Computed values

## Al3Sc intermetallic [Pm-3m], freestanding (100) thin film (t = 0.61 nm), 3 atomic layers, Al-terminated on both sides, ordered O adlayer of 6 atoms/nm² on the top surface
r2SCAN results
vertical distance of oxygen above the slab's uppermost atom: 1.05 angstrom
minimum distance between adsorbed O and its nearest Al neighbor: 1.75 angstrom

## second transition state in the aqueous cleavage of the P-O bond of PH(O)(OCH2CH3)-OCH2CH3 by OH⁻, 3 further explicit waters, etchant at 1 mol/L, associative path; at this point: P-O breaks and 2 H transfers
B3LYP-D4/C-PCM results
internuclear distance of the scissile P–O bond to the leaving group: 2.147 angstrom
imaginary frequency magnitude: 132 1/cm

## CH3O on the (111) surface of iridium precovered with 11.6 fluorine atoms per nm², 1.03 nm² of surface per periodic cell
r²SCAN+rVV10//rev-vdW-DF2 results
remark: the same calculation in rev-vdW-DF2 missed its lab check on clean surfaces
E_form (ref. CH4(g), H2O(g), H2(g)): 0.36 eV
adsorption energy difference from the bare surface (positive if weaker): -0.73 eV

## zirconium–molybdenum neutral-atom pair in isolation, lowest-lying state found, measured from the free-atom dissociation limit
scalar-relativistic LDA results
remark: not checked against measurements
pair interaction energy at an interatomic distance of 1.3 Å: 34.90 eV
pair interaction energy at an interatomic distance of 1.4 Å: 17.90 eV
pair interaction energy at an interatomic distance of 1.5 Å: 7.456 eV
pair interaction energy at an interatomic distance of 1.6 Å: 1.270 eV
pair interaction energy at an interatomic distance of 1.8 Å: -4.070 eV
pair interaction energy at an interatomic distance of 2 Å: -5.397 eV